Simulation summary

crystal; case; functional; remark; result
interstitial O in amorphous InGaZnO4 of low density (5.53 g/cm³); at a site where it rests at charge 0 as a peroxide ion, with O bonded to Ga at 1.86 Å, and O bonded to Zn at 2.12 Å, Zn at 2.14 Å, In at 2.22 Å; DD-PBE0; "a learned potential made the glass; not checked against measurements, and a related check on crystals missed; a single hole may be bound too weakly; one site in one model"; effective correlation energy U_eff -1.45 eV
O interstitial in 1:1:4 (In:Ga:Zn) amorphous In-Ga-Zn oxide; at a site where it rests at charge 0 as a peroxide ion, with O bonded to Zn at 2.09 Å, Zn at 2.48 Å, In at 2.58 Å, and O bonded to Zn at 2.07 Å, In at 2.20 Å, In at 2.23 Å; HISS; "a learned potential made the glass; not checked against measurements, and a related check on crystals missed; a single hole may be bound too weakly; one site in one model"; effective correlation energy U_eff -0.26 eV
nitrided SiO2 on Si(001); Si dangling bond (backed by three Si, a model of the Pb1 centre) near the interface, 0.6 Å into the Si from interface 2; r2SCAN; "one site in one model; the same calculation in HSE06 failed its lab check"; U_eff = E(q+1) + E(q−1) − 2E(q) at q = 0 0.99 eV
O interstitial in amorphous In-Ga-O (In:Ga = 1:5); at a site where it rests at charge 0 as a peroxide ion, with O bonded to Ga at 1.85 Å, Ga at 2.34 Å, and O bonded to Ga at 1.96 Å, In at 2.18 Å; DD-PBE0; "a learned potential made the glass; not checked against measurements, and a related check on crystals missed; a single hole may be bound too weakly; one site in one model; includes a lasting rearrangement of the glass"; effective correlation energy U_eff -0.64 eV
interstitial O near the interface of amorphous Al2O3 on amorphous InGaZnO4; 1.5 Å into the amorphous InGaZnO4 from interface 1, bonded to 1 O at charge +2, bonded to 1 Al + 1 Ga at charge -2; r2SCAN; "one site in one model; includes a wider rearrangement of the stack; not converged with the cell's size; the same calculation in HSE06 missed its lab check"; U_eff = E(q+1) + E(q−1) − 2E(q) at q = +1 0.71 eV
H at an interstitial site near the interface between (1-100)-oriented 4H-SiC and its SiO2 overlayer; 2.9 Å into the 4H-SiC from interface 1, bonded to 1 C + 1 Si at charge +1, bonded to 3 Si at charge -1; HISS; "one site in one model; its depth differs with its charge; the same calculation in HSE06 missed its lab check"; U_eff = E(q+1) + E(q−1) − 2E(q) at q = 0 -1.08 eV
a Si dangling bond (backed by two Si and one O) near the interface of HfO2/nitrided SiO2 on Si(001); 0.4 Å into the Si from interface 1, the upper (001) face of Si against SiO2; r2SCAN; "one site in one model; the same calculation in HSE06 failed its lab check"; U_eff = E(q+1) + E(q−1) − 2E(q) at q = 0 0.84 eV
V_O near the interface of m-HfO2 (001) over amorphous SiO2; 1.9 Å into the amorphous SiO2 from interface 2, at a site bonded to 2 Si; HSE06; "one site in one model; a nearby site is lower; a lower state of another sort isn't counted; this method missed its lab check"; U_eff = E(q+1) + E(q−1) − 2E(q) at q = +1 -2.93 eV
interstitial H near the interface of amorphous Al2O3 on β-Ga2O3(-201); 1.2 Å into the amorphous Al2O3 from interface 2, bonded to 1 O at charge +1, bonded to 1 Ga at charge -1; HISS; "one site in one model; the same calculation in HSE06 missed its lab check"; U_eff = E(q+1) + E(q−1) − 2E(q) at q = 0 -3.80 eV
interstitial O2 in amorphous InGaZnO_x (In:Ga:Zn = 1:2:1); at a site beside a void where it rests at charge 0 as a triplet O2 molecule, with O bonded to In at 2.59 Å, and O bonded to In at 2.45 Å; DD-PBE0; "a learned potential made the glass; not checked against measurements, and a related check on crystals missed; one site in one model; includes a lasting rearrangement of the glass"; effective correlation energy U_eff 0.93 eV
N on O's site in amorphous Ga-Zn oxide (Ga:Zn = 1:1); at an O site originally bonded to Ga at 1.83 Å, Zn at 1.97 Å, Zn at 2.07 Å, Zn at 2.31 Å; DD-PBE0; "a learned potential made the glass; not checked against measurements, and a related check on crystals missed; a single hole may be bound too weakly; one site in one model"; effective correlation energy U_eff 0.33 eV
an interstitial O2 molecule in amorphous In-Ga-Zn oxide (In:Ga:Zn = 2:1:3); at a site beside a void where it rests at charge 0 as a triplet O2 molecule, with O bonded to In at 2.63 Å, and O bonded to no metal; DD-PBE0; "a learned potential made the glass; not checked against measurements, and a related check on crystals missed; one site in one model"; effective correlation energy U_eff 0.02 eV